Computed values

According to r²SCAN, Cs2Pt4Ge3Si (space group Cmcm) has an E_f of -0.53 eV/atom. According to rev-vdW-DF2, I-Cu2WS4 (space group I-42m) has an E_f of -0.47 eV/atom. According to r²SCAN, a neutral nitrogen vacancy (V(N)) in ScAl2N3 (space group Immm) has a vacancy-induced change in total magnetic moment of 0.00 Bohr magnetons. According to r2SCAN+rVV10, Li2TlZn4GaS8 (space group P-42m) has a magnetic moment of 0.00 μB per atom. According to r²SCAN, Sc2Ga4O9 (space group P63cm) has an E_f of -2.62 eV/atom. According to HSE, MgCdPN3 (space group Pna21) has a theoretical energy band gap of 3.01 eV. At the r2SCAN+rVV10 level, LiIn2SbTe2 (space group I-4m2) shows a mass density of 5.11 g/cm³, a formation energy with respect to competing phases of 8 meV atom⁻¹ and a cohesive energy of 3.01 eV/atom. According to r²SCAN, BaSrPt2O6 (space group P31m) has a theoretical energy band gap of 2.16 eV.